(101) surface of α-cristobalite SiO2 with 4.9 Q³ silanols/nm², band of the O-H stretch of weakly hydrogen-bonded OH bonded to Si (one mode per cell) at the reacting site after the step O-H* + Ir(MeCp)(chd) → O-Ir(chd)* + MeCpH (chd = 1,3-cyclohexadiene), 1.6 nm² supercell by DFT (PBEsol) (remark: the product may have lower forms) => mean length of the stretching bonds 0.977 Å